[rev-vdW-DF2] H adatom on Rh(211) already carrying 7.5 CH3 species/nm², simulation cell of 1.07 nm² in the surface plane: net QTAIM charge on the adsorbate = -0.14 e, adsorbate-induced work function change = 0.01 eV, maximum harmonic vibrational wavenumber of the adsorbate = 1133 cm-1
[rev-vdW-DF2] atomic F adsorbed on Ru/Si-terminated CsCl-type RuSi(110) precovered with 4.1 F per nm², 0.97 nm² cell: net QTAIM charge on the adsorbate = -0.84 e, adsorbate-induced work function change = 0.21 eV, maximum harmonic vibrational wavenumber of the adsorbate = 612 cm-1
[rev-vdW-DF2] adsorbed MoOCl3 on Mo(110) with preadsorbed CH3 at 7.1 per nm², simulation cell of 1.12 nm² in the surface plane (remark: the layer rearranges into a higher form than its reference, and a lower one may exist): net QTAIM charge on the adsorbate = -1.58 e, adsorbate-induced work function change = 1.00 eV, maximum harmonic vibrational wavenumber of the adsorbate = 496 cm-1
[rev-vdW-DF2] SiCl4 adsorbed on Si-terminated TaSi2(10-12) precovered with 11.8 Si per nm², 1.53 nm² cell: net QTAIM charge on the adsorbate = -0.04 e, adsorbate-induced work function change = -0.08 eV, maximum harmonic vibrational wavenumber of the adsorbate = 591 cm-1
[rev-vdW-DF2] Ni(iPr-dad) adsorbed on Al-terminated NiAl(100), iPr-dad: 1,4-diisopropyl-1,4-diazabutadiene: net QTAIM charge on the adsorbate = -3.00 e, work function change upon adsorption at one adsorbate per 1.49 nm² = -0.71 eV, maximum harmonic vibrational wavenumber of the adsorbate = 3020 cm-1
[rev-vdW-DF2] CH3 adsorbed on Co/Si-terminated CoSi(100) precovered with 6.8 CH3 per nm², simulation cell of 1.17 nm² in the surface plane (remark: the layer rearranges into a higher form than its reference, and a lower one may exist): net QTAIM charge on the adsorbate = -0.60 e, adsorbate-induced work function change = 0.12 eV, maximum harmonic vibrational wavenumber of the adsorbate = 3036 cm-1
[rev-vdW-DF2] atomic N coadsorbed with Cp on Ru(0001) (Cp preadsorbed at 1.9 per nm²), simulation cell of 1.59 nm² in the surface plane: net QTAIM charge on the adsorbate = -0.90 e, adsorbate-induced work function change = 0.03 eV, maximum harmonic vibrational wavenumber of the adsorbate = 537 cm-1
[rev-vdW-DF2] AlCl3 adsorbed on the mixed aluminum/rhodium-terminated (110) face of RhAl already covered with 5.9 chlorine atoms per square nanometer, simulation cell of 1.01 nm² in the surface plane (remark: an adsorbed state may be short-lived): net QTAIM charge on the adsorbate = -0.23 e, adsorbate-induced work function change = 0.30 eV, maximum harmonic vibrational wavenumber of the adsorbate = 517 cm-1